crystal & functional & valence offset (film less substrate) [eV] & conduction offset (film less substrate) [eV] \\
\hline
Hf$_{2}$N$_{2}$S(0001) (P-3m1)/ZrO$_{2}$(101) (P4$_{2}$/nmc) junction & r2SCAN+rVV10 with HSE06 band edges & 2.18 & -1.76 \\
La$_{2}$O$_{3}$(01-11) (P-3m1)/NaInSe$_{2}$(10-11) (R-3m) junction & r2SCAN+rVV10 with HSE06 band edges & -0.66 & 2.84 \\
Ba$_{2}$ZrO$_{4}$(001) (I4/mmm)/TaRuSb(110) (F-43m) junction & r2SCAN+rVV10 with HSE06 band edges & -4.22 & -0.85 \\
MgB$_{7}$(011) (Imma)/Te(10-10) (P3$_{1}$21) junction & r2SCAN+rVV10 with HSE06 band edges & -0.50 & 1.24 \\